[SOGGA] trigonal Ti8C3P2N3 (space group P-3m1, no. 164): bulk modulus = 243 GPa